When MnInO₂(BO₃) (space group No. 143) is calculated with r2SCAN+U, the density is 5.41 g/cm³ and the energy above competing phases is 30 meV/atom. We ran DFT-r2SCAN on BaAg₄O₃ (space group No. 1) and found that its density is 7.53 g/cm³, its energy above competing phases is 25 meV/atom, its cohesive energy is 3.61 eV/atom and its states at Fermi level is 0.12 per eV per atom. When CaHgPoTe (space group R3m) (no spin) is calculated with r2SCAN+rVV10, the density is 7.58 g/cm³, the cohesive energy is 2.73 eV/atom and the states at Fermi level is 0.095 per eV per atom. When Tm₈Te (space group No. 189) is calculated with DFT-r2SCAN, the density is 9.25 g/cm³ and the states at Fermi level is 0.88 per eV per atom.